Calculated properties

Formula, Symmetry, Method, Result
AgMn(PO₄)₂, "C2/m, monoclinic", r2SCAN+U, dE_g/dP 14.0 meV/GPa; computed dE_g/d ln V -1.01 eV; fractional change in magnetic moment per fractional change in volume 0.06; bulk modulus (K) 71.7 GPa
CoSc₇Cl₁₂, "R3̄, rhombohedral", r2SCAN, dE_g/dP -70.6 meV/GPa; computed dE_g/d ln V 2.03 eV; computed a_V (lowest direct gap) 1.86 eV; bulk modulus (K) 28.8 GPa